DFT-r2SCAN predicts that the (100) surface of In8Ga7Al16RhO48 in P2 has an E_surf of 0.64 J m-2.

DFT-r2SCAN predicts that oxygen dissolved at low concentration in rhombohedral Sc₂TiTa₂N₅ in No. 166 has a N-site substitutional solution enthalpy of O of -5.08 eV, a ΔH_sol(O on N site) at saturation of 0.33 eV and a misfit volume of substitutional oxygen on the nitrogen sublattice of -0.5 Å3.

Measurements on ReI3 (phase not stated) find a formation enthalpy of -10 kJ/mol (single crystal, 298 K). r2SCAN+rVV10 gives monoclinic ReI₃ in No. 12 an enthalpy of formation of -0.06 eV per atom.

DFT-r2SCAN predicts that triclinic MgAl₂Si₁₀O₂₄ in No. 1 has a bulk modulus B of 48 GPa.

DD-r2SCANH with spin-orbit coupling predicts that cubic Rb₃BiO₃ in No. 198 has a smallest vertical gap relative to the band gap Eg, both from DD-r2SCANH of 0.00 eV.

DFT-r2SCAN predicts that monoclinic PbTi₂O₆ in No. 12 has an enthalpy of formation of -2.52 eV per atom.

DFT-r2SCAN gives a (112)-oriented surface of monoclinic Sr₂ZnWO₆ in No. 14 an E_surf of 1.09 J m-2.

DFT-r2SCAN predicts that tetragonal Ta₉S₅ in No. 129 has an elongation of the Wulff shape of 1, a flatness of the minimum-surface-energy crystal shape of 13.65, a dominant facet family's share of the equilibrium crystal shape (ECS) area of 87 %, a Wulff-shape surface energy Σγ_hkl A_hkl/ΣA_hkl of 0.29 J m-2 and a Wadell sphericity of the Wulff polyhedron of 0.37.

DFT-r2SCAN predicts that a (101̄5)-oriented surface of hexagonal HfWN₂ in No. 194 has an E_surf of 1.51 J m-2.

r2SCAN+rVV10 gives a (1̄11)-oriented surface of triclinic PtGe₅As₂ in No. 2 a WF of 4.99 eV.

DFT-r2SCAN predicts that the (1-12) surface of GdYGaAlO6 in P-1 (against: GaN) has a semilocal IP of 7.23 eV and a CBM depth below vacuum (semi-local functional) of 2.09 eV.

DFT-HSE06 gives orthorhombic Ca₆NiCu₅As₆ in No. 38 a calculated band-gap energy of 0.00 eV.